Simulation summary

Calculations on RbTlSiSe₃ (C2/m) with r2SCAN+rVV10 yield an E_hull of 0.0 meV per atom, an atomization energy per atom of 3.54 eV/atom, a D_calc of 5.00 g/cm3 and a formation energy per atom including spin-orbit coupling of -0.834 eV/atom.

Calculations on LuIrH₃ (Cmcm) with r2SCAN meta-GGA yield a Lu 5d PDOS at E_F (states/eV/Lu atom) of 0.14, a Lu 4f PDOS at E_F (states/eV/Lu atom) of 0.001, an Ir 5d PDOS at E_F (states/eV/Ir atom) of 0.15 and a H 1s PDOS at E_F (states/eV/H atom) of 0.015.